Calculated properties

1. Cu2HgSiSe4 (Pmn2_1), Fe substituting for Cu, 1 in 8: HSE06 hybrid DFT calculated widest band gap in the vicinity of the Fermi level 0.454 eV, calculated energy separation between the highest filled and lowest empty states 0.289 eV, total spin magnetic moment of the cell 3 μB, maximum local spin moment 2.847 μB
2. WCr4Al (F-43m), neutral W on the Cr site, 24-atom cell, from the pure elements: r2SCAN meta-GGA energy of formation 0.64 eV
3. GaAl6P4As3 (R3m), neutral As vacancy (site 1 of 3), 42-atom cell, from the pure elements: GGA-PBEsol energy of formation 3.71 eV
4. CaGe2P2 (R-3m), atomically thin sheet, 1 layer: r²SCAN+rVV10 energy of cleavage 0.73 J/m^2
5. ordered GeSe0.75S0.25 (Cm): r²SCAN+rVV10 atomic volume 25.7 A^3/atom
6. CsVAsPS7 (P1): TM (remark: doubtful: it includes the strain energy of another functional's geometry) formation energy -0.63 eV/atom
7. Fe3Ir (Pmmn): PET-OMat-S (machine-learned potential) incompressibility 262 GPa
8. Po2SO3 (Pn-3m): rSCAN (remark: doubtful: it includes the strain energy of another functional's geometry) formation energy -0.38 eV/atom